{"compound": "non-crystalline In-Zn oxide of metal composition In:Zn = 1:2", "system": "O atom (bonded to 1 In and 2 Zn; 2.59 Å from the defect) at interstitial H (charge -1; as H on metal; nearest metals Zn at 1.7 Å, Zn at 1.8 Å, In at 2.1 Å, Zn at 3.1 Å and Zn at 3.7 Å)", "method": "r²SCAN", "remark": "such values missed their lab check; a learned potential made the glass; usually not the lowest form at this charge; the sign means little, as η is near 1", "¹⁷O C_Q [MHz]": -4.54, "asymmetry parameter of the nuclear quadrupole interaction": 0.94}
{"compound": "α-Al2O3", "space_group": "R-3c", "system": "Ge on Al's site next to interstitial H, charge -2", "method": "r²SCAN", "mean Bader charge on 3 O atoms at 2.0 Å from the defect centre [e]": -1.61, "q_Bader(Al) for one atom 2.5 Å from the defect center [e]": 2.52, "mean Bader charge on 3 O atoms at 2.6 Å from the defect centre [e]": -1.68, "q_Bader(Al) for one atom 2.9 Å from the defect center [e]": 2.52, "mean Bader charge on 3 Al atoms at 3.0 Å from the defect centre [e]": 2.52, "mean Bader charge on 3 O atoms at 3.2 Å from the defect centre [e]": -1.65}